Computed values

formula & space group & method & result \\
\hline
C$_{9}$H$_{10}$ClF$_{2}$NPd & P$\bar{1}$ & r2SCAN+rVV10 & energy separation between the two highest valence bands 0.01 eV \\
B1 Ca1 Gd1 O4 & Pnma & r2SCAN shifted to the HSE06 gap & lowest photon energy with direct absorption coefficient α$_{dir}$ ≥ 1 μm⁻¹ 6.10 eV; calculated onset–gap separation (E$_{onset}$ − E$_{gap}$) 0.28 eV; lowest photon energy with direct absorption coefficient α$_{dir}$ ≥ 10 μm⁻¹ 6.60 eV; absorption coefficient at 589 nm from direct transitions 0.00 per μm; ideal solar cell efficiency η (thickness L = 0.5 μm, direct absorption) 0.0 % \\
NiCuSn$_{2}$ intermetallic & P2$_{1}$/m & r2SCAN & mean Bader atomic volume of nickel 14.1 Å³; mean Bader atomic volume of copper 13.8 Å³; mean Bader atomic volume of tin 20.1 Å³ \\
SrCuZn intermetallic & P$\bar{6}$m2 & r2SCAN & Cu quadrupolar coupling magnitude 19.9 MHz; highest ν$_{NQR}$(Cu) 9.94 MHz; zz component of the Zn electric-field-gradient tensor in its principal axis system 5.85 ×10²¹ V/m²; η of the EFG at Zn 0.00; Zn quadrupolar coupling magnitude 17.3 MHz; highest ν$_{NQR}$(Zn) 5.18 MHz \\
yttrium aluminum silicide (Y$_{2}$AlSi$_{3}$) & Fmmm & r2SCAN & absorption cross section per particle volume (C$_{abs}$/V) for a small sphere immersed in water, 400 to 700 nm 18 μm²/μm³; absorption cross section per particle volume (C$_{abs}$/V) for a small sphere immersed in water, 700 to 1350 nm 4.3 μm²/μm³ \\
barium palladium chromium oxide (BaPdCr$_{2}$O$_{8}$) & P$\bar{3}$ & r2SCAN & ΔH$_{f}$ -1.92 eV per atom \\
sodium silver palladium oxide (Na$_{2}$AgPdO$_{4}$) & P2/m & r2SCAN shifted to the HSE06 gap & static refractive index n(0) 2.57; ε$_{inf}$ 6.62; index of refraction at 589 nm 4.34; long-wavelength Δn 0.655; Δn(589 nm) 3.725; lowest photon energy with direct absorption coefficient α$_{dir}$ ≥ 1 μm⁻¹ 1.94 eV \\
francium thallium fluoride (FrTlF$_{3}$) & Fm$\bar{3}$m & r2SCAN & Tl–F nearest-neighbor distance 2.18 Å; Fr–F nearest-neighbor distance 3.41 Å \\